[r2SCAN meta-GGA] Cu2GaAlTe4 [Fmm2]: average volume per atom = 27.4 Å3/atom